At the r2SCAN+rVV10 level, Ruddlesden-Popper-type Sr2TiO4 ((001) film at +2% biaxial strain, space group I4/mmm, the ideal Ruddlesden-Popper cell's axes a ≤ b) (remark: not checked against measurements) shows a lattice parameter a of 3.953 Å, a length of lattice vector b of 3.953 Å, a c-axis length of 12.396 Å, a volume per formula unit of 96.87 Å3 and an average cation–anion–cation bond angle between linked octahedra of 180.0 degrees.
According to CCSD(T)//ωB97X-D3(BJ), gaseous TiFCl2 (name: dichlorofluorotitanium) (remark: not checked against measurements; a large triples correction) has an adiabatic ionization energy (AIE) of 9.06 eV.